{"formula": "amorphous multicomponent oxide with In, Ga and Zn cations in a mole ratio of 5:1:3", "case": "In atom (bonded to 5 O at 2.07 to 2.29 Å) (the higher in coupling of 2 such), melt-quench model no. 6, without defects", "xc": "r²SCAN with semicore states", "remark": "such values missed their lab check, which had only other elements; a learned potential made the glass", "¹¹⁵In C_Q [MHz]": 218}
{"formula": "In2O3 in the amorphous phase", "case": "In atom (with a share of the trapped electrons; neighbours O at 2.14, 2.17, 2.24 and 2.24 Å; nearest metal In at 3.09 Å; 1.69 Å from the defect) at an O vacancy (charge 0; the missing O was bonded to 4 In; nearest metals In at 1.7 Å, In at 2.0 Å, In at 2.3 Å, In at 2.7 Å and In at 3.4 Å)", "xc": "LAK on r²SCAN geometries", "remark": "such values missed their lab check, which had only other elements; a learned potential made the glass", "¹¹⁵In C_Q [MHz]": 146, "EFG asymmetry parameter η": 0.58}
{"formula": "amorphous multicomponent oxide with In, Ga and Zn cations in a mole ratio of 10:1:1", "case": "In atom (bonded to 5 O; 3.92 Å from the defect) at an O vacancy (charge +2; the missing O was bonded to 4 In; nearest metals In at 2.1 Å, In at 2.4 Å, In at 2.4 Å, In at 2.7 Å and In at 3.6 Å)", "xc": "LAK on r²SCAN geometries", "remark": "such values missed their lab check, which had only other elements; a learned potential made the glass; the sign means little, as η is near 1", "¹¹⁵In C_Q [MHz]": 196}
{"formula": "amorphous multicomponent oxide with In, Ga and Zn cations in a mole ratio of 3:1:1", "case": "In atom (bonded to 5 O at 2.08 to 2.22 Å), melt-quench model no. 5, without defects", "xc": "r²SCAN with semicore states", "remark": "such values missed their lab check, which had only other elements; a learned potential made the glass", "¹¹⁵In C_Q [MHz]": 415}
{"formula": "amorphous multicomponent oxide with In, Ga and Zn cations in a mole ratio of 3:2:1", "case": "In atom (bonded to 4 O; to 5 O without the defect; 2.41 Å from the defect) at an O vacancy with one H 2.0 Å away (charge -1; as H on metal; the missing O was bonded to 3 In and 1 Ga; the metals nearest to the vacant site are Ga at 1.8 Å, In at 1.8 Å, In at 2.2 Å, In at 2.4 Å and Ga at 3.8 Å)", "xc": "LAK on r²SCAN geometries", "remark": "such values missed their lab check, which had only other elements; a learned potential made the glass; it may ionize in a larger cell; metals trap two of the electrons, and in HSE06 such forms are almost never as stable as charge +1", "¹¹⁵In C_Q [MHz]": 182}
{"formula": "amorphous oxide of In and Ga in the atomic ratio 2:1", "case": "In atom (bonded to 6 O; to 5 O without the defect; 3.98 Å from the defect) at interstitial H (charge -1; as H on metal; nearest metals In at 1.9 Å, In at 2.3 Å, Ga at 3.0 Å, Ga at 3.1 Å and In at 3.2 Å)", "xc": "HSE06 on r²SCAN geometries", "remark": "such values missed their lab check, which had only other elements; a learned potential made the glass; usually not the lowest form at this charge; the sign means little, as η is near 1", "¹¹⁵In C_Q [MHz]": 126}
{"formula": "amorphous oxide of In and Zn in the atomic ratio 2:1", "case": "In atom (bonded to 5 O; 3.20 Å from the defect) at an O vacancy holding one H (charge +1; as H on metal; the missing O was bonded to 3 In; nearest metals In at 2.0 Å, In at 2.3 Å, In at 2.4 Å, In at 3.1 Å and In at 3.2 Å)", "xc": "r2SCAN", "remark": "such values missed their lab check, which had only other elements; a learned potential made the glass; the structure isn't a minimum in HSE06", "¹¹⁵In C_Q [MHz]": 358, "EFG asymmetry parameter η": 0.23}
{"formula": "amorphous oxide of In and Zn in the atomic ratio 1:1", "case": "In atom (bonded to 6 O; 3.68 Å from the defect) at an O vacancy holding two H (charge 0; as two H on metals; the missing O was bonded to 2 In and 2 Zn; nearest metals Zn at 2.0 Å, In at 2.1 Å, Zn at 2.5 Å, In at 2.7 Å and In at 3.4 Å)", "xc": "HSE06 on r²SCAN geometries", "remark": "such values missed their lab check, which had only other elements; a learned potential made the glass; the structure isn't a minimum in HSE06; the sign means little, as η is near 1", "¹¹⁵In C_Q [MHz]": 39}
{"formula": "amorphous oxide of In and Zn in the atomic ratio 5:1", "case": "In atom (bonded to 6 O; 3.59 Å from the defect) at an O vacancy holding one H (charge -1; as H on metal; the missing O was bonded to 4 In; nearest metals In at 1.7 Å, In at 2.4 Å, In at 2.4 Å, In at 2.8 Å and Zn at 3.4 Å)", "xc": "LAK on r²SCAN geometries", "remark": "such values missed their lab check, which had only other elements; a learned potential made the glass; metals trap two of the electrons, and in HSE06 such forms are almost never as stable as charge +1", "¹¹⁵In C_Q [MHz]": 144}
{"formula": "amorphous multicomponent oxide with In, Ga and Zn cations in a mole ratio of 4:1:1", "case": "In atom (neighbours O at 2.07, 2.14, 2.14, 2.17 and 2.26 Å; nearest metal In at 3.25 Å; 2.89 Å from the defect) at interstitial H (charge +1; as a hydroxyl; nearest metals Ga at 2.7 Å, In at 2.7 Å, In at 2.8 Å, In at 2.9 Å and In at 3.0 Å)", "xc": "HSE06 on r²SCAN geometries", "remark": "such values missed their lab check, which had only other elements; a learned potential made the glass; includes a lasting rearrangement of the glass", "¹¹⁵In C_Q [MHz]": -274, "EFG asymmetry parameter η": 0.79}
{"formula": "amorphous oxide of In and Ga in the atomic ratio 1:1", "case": "In atom (bonded to 5 O; 3.71 Å from the defect) at interstitial H (charge -1; as a hydroxyl; nearest metals Ga at 2.4 Å, In at 2.7 Å, In at 2.8 Å, Ga at 3.0 Å and Ga at 3.1 Å)", "xc": "LAK on r²SCAN geometries", "remark": "such values missed their lab check, which had only other elements; a learned potential made the glass; it may ionize in a larger cell; metals trap two of the electrons, and in HSE06 such forms are almost never as stable as charge +1", "¹¹⁵In C_Q [MHz]": 253}
{"formula": "amorphous oxide of In and Zn in the atomic ratio 1:3", "case": "In atom (bonded to 6 O at 2.13 to 2.27 Å), melt-quench model no. 6, without defects", "xc": "LAK on r²SCAN geometries", "remark": "such values missed their lab check, which had only other elements; a learned potential made the glass", "¹¹⁵In C_Q [MHz]": -126}
{"formula": "amorphous oxide of In and Ga in the atomic ratio 1:2", "case": "In atom (bonded to 5 O; 3.05 Å from the defect) at interstitial H (charge +1; as a hydroxyl; nearest metals Ga at 2.3 Å, Ga at 2.4 Å, In at 2.5 Å, Ga at 3.0 Å and In at 3.0 Å)", "xc": "HSE06 on r²SCAN geometries", "remark": "such values missed their lab check, which had only other elements; a learned potential made the glass", "¹¹⁵In C_Q [MHz]": 308}
{"formula": "amorphous oxide of In and Ga in the atomic ratio 1:5", "case": "In atom (bonded to 6 O; 2.93 Å from the defect) at interstitial H (charge +1; as a hydroxyl; nearest metals Ga at 2.3 Å, In at 2.6 Å, Ga at 2.7 Å, In at 2.9 Å and In at 2.9 Å)", "xc": "LAK on r²SCAN geometries", "remark": "such values missed their lab check, which had only other elements; a learned potential made the glass", "¹¹⁵In C_Q [MHz]": 102}
{"formula": "amorphous multicomponent oxide with In, Ga and Zn cations in a mole ratio of 1:4:1", "case": "In atom (bonded to 5 O; to 6 O without the defect; 2.39 Å from the defect) at an O vacancy holding one H (charge +1; as H on metal; the missing O was bonded to 1 In, 2 Ga and 1 Zn; nearest metals Ga at 1.8 Å, Zn at 2.1 Å, Ga at 2.3 Å, In at 2.4 Å and Ga at 3.5 Å)", "xc": "LAK on r²SCAN geometries", "remark": "such values missed their lab check, which had only other elements; a learned potential made the glass", "¹¹⁵In C_Q [MHz]": 98}
{"formula": "amorphous multicomponent oxide with In, Ga and Zn cations in a mole ratio of 1:2:1", "case": "In atom (neighbours O at 2.03, 2.05, 2.07 and 2.07 Å; nearest metal Zn at 3.27 Å; 2.26 Å from the defect) at an O vacancy (charge +2; the missing O was bonded to 2 In, 1 Ga and 1 Zn; nearest metals Ga at 2.1 Å, In at 2.3 Å, Zn at 2.6 Å, In at 3.1 Å and Zn at 3.3 Å)", "xc": "r2SCAN", "remark": "such values missed their lab check, which had only other elements; a learned potential made the glass", "¹¹⁵In C_Q [MHz]": -183, "EFG asymmetry parameter η": 0.26}